Calculated properties

Crystal, Symmetry, System, Theory, Remark, Result
amorphous Ga2O3, -, "O atom (neighbours Ga at 1.83 Å (which has 4 O), Ga at 1.85 Å (4 O), Ga at 1.85 Å (4 O)), defect-free, quenched sample 8", HSE06 ΔSCF on r2SCAN geometries, not checked against measurements; a learned potential made the glass, core-level O 1s binding-energy shift (relative to its element's mean in the defect-free film) 0.66 eV
bare monoclinic HfO2(-111), -, "C atom (bonded to H, C and S; one of 2 alike) of intact adsorbed thiophene, coverage 0.76 per nm²", r2SCAN ΔSCF on r2SCAN+rVV10 geometries, "its lab check passed, but had no case like this", "core-level C 1s binding energy (from the vacuum level of the adsorbate-free surface, calibrated to one measured line) 290.37 eV"
"amorphous mixed oxide of indium, gallium and zinc in the atomic proportions 10:1:1", -, "O atom (bonded to 2 In and 1 Ga; to 3 In and 1 Ga without the defect; 3.55 Å from the defect) at interstitial H (charge +1; as a hydroxyl; nearest metals Ga at 2.4 Å, In at 2.6 Å, In at 2.8 Å, In at 2.9 Å and Zn at 3.2 Å)", DFT (r2SCAN), such values missed their lab check; a learned potential made the glass; includes a lasting rearrangement of the glass, quadrupole coupling C_Q of ¹⁷O 4.15 MHz; field-gradient asymmetry η 0.67
Ge(110) with one F bonded to every outermost Ge atom, -, "etch step (*Ge)GeF3 + H(g) → *Ge• + GeHF3(g) (H• breaking the last Ge-Ge back bond; once the site has reacted with 2 F2), surface unit cell of 1.36 nm²", rev-vdW-DF2//r2SCAN+rVV10, not checked against measurements; other bonds change too, "reaction energy (from the separated reactants to the separated products) -2.09 eV; reaction energy (from the separated reactants to the adsorbed products, before desorption) -2.55 eV; desorption energy of the gaseous product 0.47 eV"
rhodium aluminide, "Pm3̄m, No. 221", "substitutional palladium impurity at the aluminum site, chemical potentials bounded by the elemental phases or spontaneous vacancy formation, competing compounds not considered", DFT (r2SCAN), not checked against measurements; may not be converged with the cell's size, "solution energy (Rh-rich, Pd from bulk Pd) -0.09 eV; solution energy (Al-rich, Pd from bulk Pd) 1.70 eV"
the first transition state in the aqueous cleavage of the Si-O bond of Si(OSiH3)(OH)2-OSiH3 (a cluster model of SiO2) by H3PO4, -, "1 further explicit water, etchant at 1 mol/L, associative path; at this point: Si-O forms", B3LYP-D4/C-PCM, -, Si-O distance (bond to the leaving group) 1.680 Å; magnitude of the imaginary frequency 86 cm-1; Si-O distance (forming bond) 2.157 Å; angle between the forming bond and the bond to the leaving group 179 degrees
glassy Al₃O₃N, -, "one Ne atom, at one cell's bottleneck, in a ring of 5 Al, 1 N and 4 O atoms, centred 1.8 Å from the nearest atom of the undisturbed glass, closest contact Ne to O 2.22 Å, at the transition state", r2SCAN+rVV10, a learned potential made the glass; bonds of the glass change, harmonic wavenumber of the guest with the glass held still (highest mode) 410 cm-1; harmonic wavenumber of the guest with the glass held still (2nd highest mode) 290 cm-1
cubic zinc-blende AlN with 8.33% of the cations substituted by Zn and 8.33% by Ge, -, "no applied stress, one SQS realization with cell contents Al₄₀Zn₄Ge₄N₄₈", r2SCAN+rVV10, not checked against measurements, energy relative to the wurtzite phase 15.3 meV per formula unit
antiferrodistortive strontium titanium oxide, -, "substitutional scandium impurity at the titanium site complexed with a substitutional scandium impurity at the titanium site, charge 0, atom: Sc with 6 O at 2.02 to 2.09 Å, part of the defect", r2SCAN ΔSCF, "such values missed their lab check, which had only other elements", core-level Sc 2p binding-energy shift (relative to Sc on Ti's site at charge -1) 0.01 eV; initial-state part of the Sc 2p shift (relative to Sc on Ti's site at charge -1) 0.01 eV; final-state (screening) part of the Sc 2p shift (relative to Sc on Ti's site at charge -1) 0.00 eV
"fully NH-covered TiN(111), with NH on the N sites that continue the bulk lattice", -, "C atom (in CO2; bonded to 2 O, and to N of the surface) of reacted CO2 (turned into CHNO2 (with NH from the slab, on Ti)), adsorption density 1.08 nm⁻²", r2SCAN ΔSCF on r2SCAN+rVV10 geometries, not checked against measurements; an idealized termination; other products may be lower, "core-level C 1s binding-energy shift (relative to C bonded to 2 O in gaseous CO2, after adding the adsorbate-free surface's work function) -7.17 eV; initial-state part of the C 1s shift (relative to C bonded to 2 O in gaseous CO2, after adding the adsorbate-free surface's work function) -3.24 eV; final-state (screening) part of the C 1s shift (relative to C bonded to 2 O in gaseous CO2, after adding the adsorbate-free surface's work function) -3.93 eV"
HZO, "Pc, No. 7", "substitutional silicon impurity at the hafnium site complexed with a substitutional aluminum impurity at the hafnium site, polar orthorhombic phase, Hf and Zr in alternate (001) planes, charge -1, C1 symmetry, local vibrational mode: the 2nd highest of 3, mainly a stretch of O-Si", DFT (r2SCAN), "its lab check passed, but had no case like this", isotope shift of the harmonic wavenumber (³⁰Si in place of ²⁸Si at the defect's Si) -4.8 cm-1; isotope shift of the harmonic wavenumber (¹⁸O in place of ¹⁶O at an O 1.65 Å from the defect's Si) -27.6 cm-1
gas-phase ligand exchange Mo(CH2CHCH2)Cp(CO)2 + SiH3N(CH3)2 → Mo(N(CH3)2)Cp(CO)2 + SiH3CH2CHCH2, -, -, transition-state theory with Eckart tunneling on ωB97M-V//ωB97X-D3(BJ), not checked against measurements; a lower saddle may exist, "log10 of the rate constant in cm³ molecule⁻¹ s⁻¹ (100 °C, high-pressure limit) -43.7; log10 of the rate constant in cm³ molecule⁻¹ s⁻¹ (200 °C, high-pressure limit) -38.1; log10 of the rate constant in cm³ molecule⁻¹ s⁻¹ (300 °C, high-pressure limit) -34.3; log10 of the rate constant in cm³ molecule⁻¹ s⁻¹ (400 °C, high-pressure limit) -31.7"
heavily doped ZnTe (F-43m) with 3.12% substitution of Zn by In ([In] = 5.6×10²⁰ cm⁻³), -, "neutral dopant repeated periodically, cell clamped at the dopant-free r2SCAN+rVV10 lattice, SO coupling ignored", TASK on r2SCAN geometries, not checked against measurements, energy of the conduction valley at L relative to the band edge (undoped host) 0.259 eV
amorphous In-Ga-Zn oxide (In:Ga:Zn = 3:2:1), -, "O atom (bonded to 3 In at 2.06 to 2.13 Å), defect-free, quenched sample 6", r2SCAN with semicore states, such values missed their lab check; a learned potential made the glass, quadrupole coupling C_Q of ¹⁷O 5.50 MHz
"Si(100)-(2×1), with one OH and one H on each dimer, and every OH on the same side of the row", -, "Cl atom (bonded to Si of the surface) of reacted SnCl4 (split into Cl3Sn (on Si) and Cl (on Si)), coverage 0.85 per nm²", r2SCAN ΔSCF on r2SCAN+rVV10 geometries, "its lab check passed, but had no case like this; the surface is metastable, as it has a lower form; other products may be lower", "core-level Cl 2p3/2 binding energy (from the vacuum level of the adsorbate-free surface, calibrated to one measured line) 203.72 eV"
dissociation of adsorbed Si₂H₆ into 2 adsorbed SiH₃ on Ir(211) at a F precoverage of 12.8 nm⁻², -, 1.09 nm² surface supercell, RPBE//rev-vdW-DF2, "not checked against measurements; the layer rearranges into a higher form than its reference, and a lower one may exist; a pose with a barely broken bond is lower; an adsorbed state may be short-lived; it may split as it lands", reaction energy (each species adsorbed separately) -0.90 eV